Computed values

- Ba1 La2 Ni1 O5 (P-42₁m, No. 113), element: O: DFT (r2SCAN) mean O 1s core-level shift due to screening 1.10 eV